{"formula": "KAlTiO4", "sg": "P63, No. 173", "xc": "r2SCAN meta-GGA", "density [g/cm³]": 2.61, "energy above competing phases [meV/atom]": 13, "cohesive energy [eV/atom]": 5.98}
{"formula": "LaTh", "sg": "Fd-3m", "xc": "r²SCAN+rVV10", "density [g/cm³]": 9.36, "energy above competing phases [meV/atom]": 44, "cohesive energy [eV/atom]": 5.25, "states at Fermi level [per eV per atom]": 1.32}